Calculated properties

[HSE06] Sr3MnN3 (space group P63/m, hexagonal), (0001) surface, 7.8 Å film: largest spin moment on one atom = 1.771 μB
[MACE-MPA-0 (machine-learned potential)] MgCdHgZnS4 (space group I-4, tetragonal): volume = 24.0 Å³/atom
[PET-OMat-S+D3(BJ) (machine-learned potential)] AuPS2 (space group Pm): energy of formation = -0.17 eV/atom
[HSE06] Li2BaSrSb2 (space group P-3m1, trigonal): calculated band gap = 1.20 eV
[HSE12] ZnHfN2 (space group P3m1, trigonal), (11-20) surface, 9.7 Å film: electron affinity = 1.60 eV
[PET-MAD-S 1.6 (machine-learned potential)] CsRbBi2S4 (space group C2, monoclinic), (100) surface, 7.8 Å film: surface energy = 0.18 J/m2
[PBEsol] Ti6GeSi2 (space group P31m, trigonal): density of states within about 0.4 eV of the Fermi level = 0.718 states/eV per atom
[LDA] HgZn2S2Se (space group P3m1, trigonal), (11-20) surface, 7.9 Å film (remark: doubtful: it includes the strain energy of another functional's geometry): surface energy = 0.51 J/m2